optB88-vdW//rev-vdW-DF2 run on the reaction Ru(CH3C(CH)CHC(CH2)CH3)* → Ru* + CH3C(CH)CHC(CH2)CH3* on Ru(10-15) precovered with 13.3 O per nm², 1.35 nm² cell (remark: the same calculation in rev-vdW-DF2 missed its lab check on clean surfaces' barriers; the layer rearranges into a higher form than its reference, and a lower one may exist; the search may have missed a lower arrangement of the layer; the clean surface was searched harder than the layer; it binds differently on the clean surface) finished: transition-state energy relative to that on the clean surface, both referenced to the gas phase = 6.14 eV
DD-r²SCAN run on Ge, S–vacancy defect pair (S_Ge–V_Ge), total magnetic moment 1 μB for q = -1 and 0 μB for q = -2 (remark: less sure for a partly filled level; depends on the cell's size; such values missed their lab check) finished: PL FWHM (0 K, electron capture, initial charge -1) = 0.07 eV, spectral width of the emission at T = 0 K (h⁺ capture, initial q = -2) = 0.06 eV
r²SCAN+rVV10 run on adsorbate-free Mo (110) facet, C atom (bonded to H, 2 C and Ru, and to Mo of the surface; C-C 1.43 to 1.50 Å, C-Ru 2.25 Å, C-surface Mo 2.55 Å) of intact adsorbed (benzene)(1,3-cyclohexadiene)ruthenium, areal coverage of 0.89 per square nanometer (remark: partly dissociated, with a bond stretched by over 18%) finished: C-H bond distance = 1.09 Å, vertical distance above the highest heavy atom of the adsorbate-free surface = 2.6 Å
ωB97M-V/SMD//B3LYP-D4 run on aqueous reaction Zr(OSiH3)2(OH)-OSiH3 + F⁻ (Zr–O cleavage, Zr silicate cluster model), microsolvated by 3 extra waters, 1 mol/L etchant, metal binds the entering ligand first (remark: this method missed its lab check; includes the metal's uptake of water; the metal may hold too few waters; forms with a further bridge, which can be much lower, were left out) finished: electronic energy ΔE of the product complex referenced to the free reactants = -117.6 kJ mol⁻¹
r2SCAN run on amorphous In-Zn-O with In:Zn = 1:3, Zn atom (bonded to 5 O; 3.41 Å from the defect) at an O vacancy with one H 3.9 Å away (charge -1; as H on metal; the missing O was bonded to 1 In and 3 Zn; the metals nearest to the vacant site are Zn at 1.5 Å, Zn at 1.7 Å, Zn at 1.8 Å, Zn at 2.6 Å and Zn at 2.9 Å) (remark: such values missed their lab check; a learned potential made the glass; metals trap two of the electrons, and in HSE06 such forms are almost never as stable as charge +1) finished: electric quadrupole interaction constant C_Q(⁶⁷Zn) = 9.9 MHz, quadrupolar asymmetry = 0.74
r²SCAN+rVV10 run on Pt_5 supported on the 0.5 ML (2×1) phase of O chemisorbed in the threefold hollows of W(110), most stable of the structures adsorbed flat (remark: the flat form may be barely stable, or a saddle; the flat form isn't level) finished: shortest Pt-Pt bond length in the cluster = 2.71 Å, shortest distance to a surface O atom = 1.95 Å, overall charge state of the cluster from Bader charge analysis = -1.93 e, sum of the Hirshfeld spin moments of the cluster atoms = 0.0 μB, E_adh (vs. isolated cluster at its as-adsorbed geometry, positive if bound) = 17.22 eV
HSE06 on r²SCAN geometries run on amorphous In-Ga-Zn oxide (In:Ga:Zn = 10:1:1), O atom (bonded to 3 In and 1 Ga; 2.75 Å from the defect) at an O vacancy with one H 2.5 Å away (charge -1; as H on metal; the missing O was bonded to 3 In and 1 Ga; the metals nearest to the vacant site are Ga at 1.6 Å, In at 2.1 Å, In at 2.2 Å, In at 2.4 Å and In at 3.6 Å) (remark: such values missed their lab check; a learned potential made the glass; the structure isn't a minimum in HSE06; metals trap two of the electrons, and in HSE06 such forms are almost never as stable as charge +1) finished: ¹⁷O quadrupole coupling constant (C_Q) = 2.69 MHz
HSE06 run on β-Si3N4 (P63/m, #176), C–Ge defect pair (C_Si–Ge_Si), charge -1, spin 1/2, about C1 symmetry, nucleus: C with 3 N at 1.43 to 1.45 Å, part of the defect and with the most spin finished: principal ¹³C hyperfine coupling constant of smallest magnitude = 85.8 MHz, ¹³C hyperfine principal value A_2 (intermediate in magnitude) = 86.4 MHz, A(¹³C) principal value (largest in magnitude) = 311 MHz, core spin-polarisation contribution to the ¹³C Fermi contact term = -91.2 MHz
optB88-vdW//rev-vdW-DF2 run on bond-breaking step RhF6* → RhF5* + F* on oxygen-precovered rhodium (111), 9.9 O nm⁻², surface cell area 1.01 nm² (remark: the same calculation in rev-vdW-DF2 missed its lab check on clean surfaces' barriers; the barrier may be too high, as the path starts above the reactants' lowest state; the layer rearranges into a higher form than its reference, and a lower one may exist; the search may have missed a lower arrangement of the layer; no saddle was found on the path; it binds differently on the clean surface) finished: ΔE_max of the proposed path (covered − clean surface, gas-phase reference) = 2.74 eV
r²SCAN on r²SCAN+rVV10 geometries run on a-InGaZnO4 with OH coverage of 6.9 nm⁻², surface Zn atom (bonded to 4 O; 2.6 Å below the adsorbate-free surface's top heavy atom) beside the adsorbed product of the step O-GaEt2* + H2O → O-GaEt(OH)* + C2H6 (earlier: GaEt3 binds at O-H and loses Et as C2H6), areal coverage of 0.86 per square nanometer (remark: one small patch, and a learned potential made the glass; the surface is metastable, as it has a lower form; the product may have lower forms) finished: Q_Bader of Zn (ground state) = 1.29 e, Bader charge on core-ionised Zn, counting the hole's positive charge = 1.89 e
LAK on r²SCAN geometries run on amorphous In-Ga-O with In:Ga = 2:1, In atom (neighbours O at 2.12, 2.14, 2.17, 2.23, 2.23 and 2.43 Å; nearest metal Ga at 3.13 Å; 4.7 Å from the defect) at an O vacancy (charge +1; the missing O was bonded to 2 In and 1 Ga; nearest metals Ga at 1.8 Å, In at 2.1 Å, In at 2.3 Å, In at 3.2 Å and Ga at 3.3 Å) (remark: not checked against measurements; a learned potential made the glass; the structure isn't a minimum in HSE06; it may ionize in a larger cell; the isotropic part lacks core polarization; this form is never the stable one in HSE06) finished: ¹¹⁵In isotropic hyperfine coupling constant = 129 MHz, smallest-magnitude principal value of the ¹¹⁵In hyperfine tensor = 127 MHz, ¹¹⁵In A-tensor principal value (middle by absolute value) = 128 MHz, A_max(¹¹⁵In) (hyperfine principal value of largest magnitude) = 133 MHz
transition-state theory on HSE06//r²SCAN+rVV10 with r²SCAN+rVV10's prefactor run on isolated Ge adatom on the bare InAs(110) surface (remark: the same calculation in r2SCAN+rVV10 missed its lab check on barriers) finished: hopping rate per path in the easiest direction at 25 °C = 28000 s⁻¹, hopping rate per path in the easiest direction at 100 °C = 1.3e+06 s⁻¹, hopping rate per path in the easiest direction at 250 °C = 1.1e+08 s⁻¹, hopping rate per path in the easiest direction at 400 °C = 1.2e+09 s⁻¹
r²SCAN+rVV10//rev-vdW-DF2 run on Si2Cl6* → SiCl2SiCl3* + Cl* on Si-terminated CoSi2(111) with 8.1 Cl nm⁻² preadsorbed, surface cell area 1.12 nm² (remark: the same calculation in rev-vdW-DF2 missed its lab check on clean surfaces' barriers; the saddle has no imaginary mode on a rigid slab; the surface itself rearranges; the layer rearranges into a higher form than its reference, and a lower one may exist; the saddle is mainly another motion than the bond's breaking) finished: E_TS relative to the gas-phase reactant = 3.83 eV, transition-state energy relative to that on the clean surface, both referenced to the gas phase = 3.51 eV
PBEsol + harmonic transition-state theory on rescaled r²SCAN geometries and vibrations run on cubic Al2Au (Fm-3m, #225), B_i diffusion, lowest-energy state has B occupying an Au site with that Au displaced, partial pressures of B2H6 and H2 both 1 bar, assuming dilute solution and no compound (remark: not checked against measurements; the lowest interstitial has a host atom off its site, which may take a high barrier to reach; the barrier differs much at the rougher settings that chose the path) finished: log₁₀[Φ/(atoms m⁻¹ s⁻¹)] at 100 °C = -13.2, log₁₀[Φ/(atoms m⁻¹ s⁻¹)] at 400 °C = 5.3, log₁₀[Φ/(atoms m⁻¹ s⁻¹)] at 800 °C = 14.0
CCSD(T)//ωB97X-D3(BJ) run on the gas-phase dissociative ionization e⁻ + TeMe(OSiMe3) → TeMe⁺ + OSiMe3 + 2 e⁻ (remark: not checked against measurements) finished: thermochemical threshold at 0 K = 11.20 eV
HISS run on monoclinic ZrO2 (P21/c, #14), Bi substituting for Zr, total magnetic moment 0 μB for q = +1 and 1 μB for q = 0 (remark: one charge is never the lowest (negative U); such values missed their lab check) finished: ΔE_rel at q = +1, initial geometry q = 0 = 1.19 eV, Huang–Rhys factor in charge state +1, starting from the geometry of charge state 0 = 19, effective vibrational quantum ħΩ at charge +1 along the generalized coordinate Q between charge states +1 and 0 = 58 meV, ΔE_rel at q = 0, initial geometry q = +1 = 1.29 eV, Huang–Rhys factor in charge state 0, starting from the geometry of charge state +1 = 22, effective vibrational quantum ħΩ at charge 0 along the generalized coordinate Q between charge states +1 and 0 = 55 meV
RPBE//rev-vdW-DF2 run on CH3Br* → CH3* + Br* elementary reaction on Si-terminated ZrSi2 ((021) facet, axes c < a < b) finished: forward activation barrier from the adsorbed reactant = 0.90 eV, E_TS relative to the gas-phase reactant = 0.90 eV
B3LYP-D4/C-PCM run on the third transition state in the aqueous cleavage of the Si-N bond of Si(OSiH3)2(NH2)-NHSiH3 (a cluster model of silicon oxynitride) by H2PO4⁻, 3 further explicit waters, etchant at 1 mol/L, associative path; at this point: Si-N breaks finished: silicon–nitrogen separation along the bond to the leaving group = 2.590 Å, imaginary frequency magnitude = 124 cm^-1
r²SCAN molecular dynamics run on cubic GaP (F-43m, #216), knocked-on gallium atom, PKA bonded to 4 P, 144-atom supercell, T = 0 K, recoil about 3° off [-1-1-1] and 68° from the direction to a bonded neighbor, impact parameter 2.1 Å with the P atom 4.0 Å ahead (remark: not checked against measurements) finished: minimum recoil energy to leave any persistent lattice defect = 9.52 eV, displacement threshold energy E_d for creating a Frenkel pair of any atom = 9.52 eV
r²SCAN with half a core hole run on a-InGaZnO (In:Ga:Zn = 2:1:3), O atom (neighbours Zn at 1.93 Å (which has 4 O), Zn at 1.96 Å (4 O), Zn at 2.00 Å (4 O), In at 2.29 Å (5 O); 2.48 Å from the defect) at an O vacancy (charge +2; the missing O was bonded to 1 In, 1 Ga and 2 Zn; nearest metals Zn at 2.1 Å, Zn at 2.1 Å, In at 2.4 Å, Ga at 2.6 Å and In at 3.0 Å), 1 eV line broadening, absolute energy scale set by the measured peak of ZnO (remark: not checked against measurements; a learned potential made the glass) finished: oxygen K-edge photoabsorption cross section at peak 1 of 2 = 1.22 Mb, cross section at the 2nd of 2 maxima in the O K-edge NEXAFS = 0.70 Mb
r2SCAN run on zinc-blende ZnS (F-43m, #216), Re substituting for Zn finished: shortest Re–S bond length, q = +2 = 2.27 Å, rhenium displacement from the lattice site in the +2 charge state = 0.03 Å, shortest Re–S bond length, q = +1 = 2.30 Å, rhenium displacement from the lattice site in the +1 charge state = 0.02 Å, shortest Re–S bond length, q = 0 = 2.31 Å, rhenium displacement from the lattice site in the 0 charge state = 0.12 Å
PBEsol on r²SCAN geometries run on tetragonal Al3Ru2 (I4/mmm, #139), vacancy-mediated migration of Ge, replacing aluminum, with an aluminum-site vacancy as its partner (remark: not checked against measurements; an upper bound; activation energies built on it missed their lab check) finished: migration barrier within the (001) plane = 0.92 eV, upper bound on the 3D migration barrier = 3.42 eV, energy of the highest solute–vacancy exchange transition state above the lowest-energy solute–vacancy pair = 0.92 eV
r²SCAN+rVV10 run on amorphous HfO2 with 6.7 OH per nm², band of the bend of OH bonded to two Hf (mixed with the symmetric Hf-O stretch of OH bonded to two Hf; the 5th highest in wavenumber of 5 such; 2 modes per cell) at the reacting site before the step O-H* + MoO2Cl2 → O-MoO2Cl* + HCl, 1.2 nm² cell (remark: such values missed their lab check in r2SCAN+rVV10; one small patch, and a learned potential made the glass; less sure, as it couples to atoms that were held) finished: harmonic frequency ω of the band's lowest-frequency mode = 455 cm^-1, highest harmonic frequency in the band = 472 cm^-1
r2SCAN run on amorphous In-Zn-O with In:Zn = 2:1, O atom (bonded to 3 In and 1 Zn; 3.97 Å from the defect) at interstitial H (charge -1; as H on metal; nearest metals Zn at 1.8 Å, In at 1.9 Å, Zn at 2.3 Å, Zn at 2.9 Å and In at 3.5 Å) (remark: such values missed their lab check; a learned potential made the glass; usually not the lowest form at this charge) finished: ¹⁷O quadrupole coupling constant (C_Q) = 2.38 MHz, quadrupolar asymmetry = 0.62